Calculated properties

Task: estimate the revTPSS result for RhRu$_7$ (space group No. 225) (remark: doubtful: it includes the strain energy of another functional's geometry).
Answer: formation energy per atom 0.10 eV/atom

Task: estimate the TPSS result for FeMoP$_2$Sr (space group No. 119).
Answer: formation energy per atom -0.68 eV/atom

Task: estimate the DFT-HSE06 result for MoRh$_2$TaTi$_2$ (space group No. 99).
Answer: formation energy per atom -0.47 eV/atom

Q: What does DFT (LDA) give for Cl$_2$HgPb$_2$Te$_2$ (space group No. 12)?
A: The formation energy per atom is -0.66 eV/atom.

Q: What does DFT-r2SCAN give for Ga$_4$Pd$_3$Pt (space group No. 146)?
A: The formation energy per atom is -0.68 eV/atom.

Task: estimate the MS-B86bl result for Li7Al (space group P-1) (remark: doubtful: it includes the strain energy of another functional's geometry).
Answer: formation energy per atom -0.05 eV/atom

Q: What does DFT-r2SCAN give for Sr2ZrO2Se2 (space group I4/mmm)?
A: The formation energy per atom is -2.82 eV/atom.

Task: estimate the mBEEF result for S$_5$Se$_2$Zn$_7$ (space group No. 12) (remark: doubtful: it includes the strain energy of another functional's geometry).
Answer: formation energy per atom -0.45 eV/atom